First-principles data

W(110) surface, no adsorbates or surface termination groups, reaction N2H4 → NHNH2* + H* (dissociative adsorption), 1.13 nm² surface cell
functional: r2SCAN+rVV10
zero-point correction to the activation barrier (from the adsorbed state): -0.18 eV
zero-point correction to the transition-state energy (relative to the separated reactants): -0.10 eV
zero-point correction to the adsorption energy before reaction: 0.09 eV
zero-point correction to the reaction energy (from the separated reactants to the product): -0.06 eV

H-covered 4H-SiC(11-20), reaction SiCl2(g) + H* → SiHCl2* (insertion in a surface bond) at a surface Si atom, 1.07 nm² cell
functional: r2SCAN+rVV10
zero-point correction to the activation barrier (from the adsorbed state): 0.00 eV
zero-point correction to the transition-state energy (relative to the separated reactants): 0.00 eV
zero-point correction to the adsorption energy before reaction: 0.00 eV
zero-point correction to the reaction energy (from the separated reactants to the product): 0.05 eV

hydroxylated tetragonal SrTiO3(001), SrO-ended, with 3.3 OH that bridge two Sr and 3.3 lattice OH per nm², etch step *Sr + *OH + HF(g) + NH3(g) → *Sr-F + H2O(g) + NH3(g) (HF turning OH into H2O, with NH3 as the proton's relay, with its F going to Sr), 1.21 nm² surface cell
functional: r2SCAN+rVV10
remark: the saddle covers only a later part of the step; the saddle may be that of another motion; the surface is metastable, as it has a lower form
zero-point correction to the activation barrier (from the start of the path): -0.02 eV
zero-point correction to the transition-state energy (relative to the separated reactants): 0.17 eV

hydroxylated α-cristobalite SiO₂(101) with 4.9 single silanols per nm², reaction O-Si(nPr)Cl2* + H2O → O-Si(nPr)Cl(OH)* + HCl (co-reactant's ligand exchange; following O-H* + Si(nPr)Cl3 → O-Si(nPr)Cl2* + HCl; the grafted Si is bonded to one O of the surface), 1.63 nm² surface cell
functional: r2SCAN+rVV10
zero-point correction to the activation barrier (from the adsorbed state): 0.02 eV
zero-point correction to the transition-state energy (relative to the separated reactants): 0.13 eV
zero-point correction to the adsorption energy before reaction: 0.10 eV
zero-point correction to the reaction energy (from the separated reactants to the separated products): -0.02 eV

Si0.5Ge0.5(100)-(2×1), with one H on each dimer atom, etch step (*Ge)SiF3 + HF(g) → *GeH + SiF4(g) (HF breaking the last Si-Ge back bond; once the site has reacted with 2 HF), at a site where one Si atom starts bonded to F at 1.58, F at 1.59, F at 1.59, Ge at 2.37 Å, 1.22 nm² cell
functional: r2SCAN+rVV10
remark: one random arrangement of the alloy
zero-point correction to the activation barrier (from the adsorbed state): -0.12 eV
zero-point correction to the transition-state energy (relative to the separated reactants): -0.06 eV
zero-point correction to the adsorption energy before reaction: 0.06 eV
zero-point correction to the reaction energy (from the separated reactants to the separated products): 0.01 eV

adsorbate-free GaAs(001)-β2(2×4), reaction Ga(CH3)3(g) → Ga(CH3)2* + CH3* (dissociative adsorption) at the two atoms of one dimer (bare As and bare As), dimer of the uppermost layer, lateral cell area of 2.55 nm²
functional: r2SCAN+rVV10
zero-point correction to the activation barrier (from the adsorbed state): 0.01 eV
zero-point correction to the transition-state energy (relative to the separated reactants): 0.04 eV
zero-point correction to the adsorption energy before reaction: 0.03 eV
zero-point correction to the reaction energy (from the separated reactants to the product): 0.08 eV

otherwise Cl-covered Ge(001)-2×1, reaction Ge2H6(g) → GeH3* + GeH3* (dissociative adsorption) at the two atoms of one dimer (bare Ge and bare Ge), 2.56 nm² cell
functional: r2SCAN+rVV10
zero-point correction to the activation barrier (from the adsorbed state): -0.06 eV
zero-point correction to the transition-state energy (relative to the separated reactants): -0.05 eV
zero-point correction to the adsorption energy before reaction: 0.00 eV
zero-point correction to the reaction energy (from the separated reactants to the product): 0.05 eV

(110)-oriented silicon in which every top surface atom carries one H atom, etch step (*Si)(*SiH)SiCl2 → the surface without it + SiCl2(g) (SiCl2 leaving; once the site has reacted with 1 HCl), 1.25 nm² surface cell
functional: r2SCAN+rVV10
zero-point correction to the activation barrier: -0.06 eV
zero-point correction to the reaction energy (to the separated products): -0.07 eV

H-covered Si(001)-2×1, with one P atom just under the site, reaction Ge2H6(g) + H* → GeH3* + GeH4(g) (exchange with a surface group; the two bonds swap partners) at a surface Si atom, 2.36 nm² cell
functional: r2SCAN+rVV10
remark: its electronic state is in doubt
zero-point correction to the activation barrier (from the adsorbed state): -0.17 eV
zero-point correction to the transition-state energy (relative to the separated reactants): -0.14 eV

bare hexagonal La2O3(0001), reaction HfCl4 → HfCl3* + Cl* (dissociative adsorption), 1.20 nm² surface cell
functional: r2SCAN+rVV10
remark: the saddle may be that of another motion
zero-point correction to the activation barrier (from the adsorbed state): 0.00 eV
zero-point correction to the transition-state energy (relative to the separated reactants): 0.05 eV

(110) face of molybdenum with 0.5 monolayer of atomic oxygen in a (2×1) superstructure on threefold-coordinated hollow sites, reaction Ti(NMe2)4 → Ti(NMe2)3* + NMe2* (dissociative adsorption), 1.12 nm² surface cell
functional: r2SCAN+rVV10
zero-point correction to the activation barrier (from the adsorbed state): -0.02 eV
zero-point correction to the transition-state energy (relative to the separated reactants): 0.02 eV
zero-point correction to the adsorption energy before reaction: 0.03 eV
zero-point correction to the reaction energy (from the separated reactants to the product): 0.02 eV

clean Si0.75Ge0.25(001)-2×1, strained to the lattice of Si (−1.0%), reaction SiH2Cl2(g) → SiHCl2* + H* (dissociative adsorption) at the two atoms of one dimer (bare Ge and bare Ge), 2.36 nm² cell
functional: r2SCAN+rVV10
remark: one random arrangement of the alloy
zero-point correction to the activation barrier (from the adsorbed state): -0.04 eV
zero-point correction to the transition-state energy (relative to the separated reactants): -0.02 eV
zero-point correction to the adsorption energy before reaction: 0.01 eV
zero-point correction to the reaction energy (from the separated reactants to the product): 0.01 eV

clean Si(001)-(2×1), reaction SiH2Cl2(g) → SiHCl2* + H* (dissociative adsorption; SiHCl2 goes to the Si atom and H to the Ga atom) at the two atoms of one dimer (bare Si and bare Ga), 2.36 nm² surface cell
functional: r2SCAN+rVV10
zero-point correction to the activation barrier (from the adsorbed state): -0.04 eV
zero-point correction to the transition-state energy (relative to the separated reactants): -0.02 eV
zero-point correction to the adsorption energy before reaction: 0.02 eV
zero-point correction to the reaction energy (from the separated reactants to the product): -0.02 eV

NH₂/NH-terminated a-Si₃N₄ (4.3 NH₂ nm⁻², 4.3 NH nm⁻²), etch step (*N)3SiF + HF(g) → (*N)2SiF2 + *NH (HF breaking the Si-N back bond), at the Si atom initially bonded to one F (1.60 Å) and three N (1.73, 1.76, 1.78 Å), 1.78 Å bond cleaved, 1.16 nm² surface cell
functional: r2SCAN+rVV10
remark: one patch of a glass that a learned potential made; one site of one small amorphous model; the surface is metastable, as it has a lower form
zero-point correction to the activation barrier (from the adsorbed state): -0.07 eV
zero-point correction to the transition-state energy (relative to the separated reactants): 0.00 eV
zero-point correction to the adsorption energy before reaction: 0.07 eV

hydroxylated wurtzite ZnO(0001) with 5.6×10¹⁴ cm⁻² bridging OH groups, reaction O-H* + SnMe4 → O-SnMe3* + CH4 (first ligand exchange), 1.08 nm² surface cell
functional: r2SCAN+rVV10
remark: the polar slab has an unscreened field
zero-point correction to the activation barrier (from the adsorbed state): -0.02 eV
zero-point correction to the transition-state energy (relative to the separated reactants): -0.02 eV
zero-point correction to the adsorption energy before reaction: 0.00 eV
zero-point correction to the reaction energy (from the separated reactants to the separated products): -0.04 eV

AlN(10-10), with one F on each top Al and one H on each top N, etch step *AlF + *N + HF(g) + H2O(g) → *AlF-F + *N-H + H2O(g) (HF splitting its H-F bond over AlF and N, with H2O as the proton's relay), 0.93 nm² cell
functional: r2SCAN+rVV10
zero-point correction to the activation barrier (from the adsorbed state): -0.06 eV
zero-point correction to the transition-state energy (relative to the separated reactants): 0.12 eV
zero-point correction to the co-adsorption energy of both molecules before reaction: 0.18 eV
zero-point correction to the reaction energy (from the separated reactants to the separated products): 0.08 eV

hydroxylated m-HfO₂(-111), OH_t = 2.3 nm⁻² and OH_br = 2.3 nm⁻² (t = terminal, br = bridging), reaction O-H* + Si(OEt)4 → O-Si(OEt)3* + EtOH (first ligand exchange), 1.31 nm² surface cell
functional: r2SCAN+rVV10
zero-point correction to the activation barrier (from the adsorbed state): -0.10 eV
zero-point correction to the transition-state energy (relative to the separated reactants): -0.08 eV
zero-point correction to the adsorption energy before reaction: 0.02 eV
zero-point correction to the reaction energy (from the separated reactants to the separated products): -0.04 eV

Cu(110) surface, no adsorbates or surface termination groups, reaction SiMe3(NMe2) → SiMe3* + NMe2* (dissociative adsorption), 1.08 nm² surface cell
functional: r2SCAN+rVV10
zero-point correction to the activation barrier (from the adsorbed state): -0.06 eV
zero-point correction to the transition-state energy (relative to the separated reactants): -0.07 eV
zero-point correction to the adsorption energy before reaction: -0.01 eV
zero-point correction to the reaction energy (from the separated reactants to the product): -0.04 eV